Computed values

tetragonal CuAl2 (copper dialuminide) [I4/mcm], freestanding 0.75 nm thick membrane with (101) surface orientation, made, 12 atomic layers thick, terminated on each side by Al 0.34 Å above the next Cu plane before relaxation, ordered top-side O adsorption at 4.3×10¹⁴ atoms/cm²; r²SCAN; adsorption height of O relative to the highest film atom: -0.38 Å; shortest O(ads)–Al interatomic distance: 1.78 Å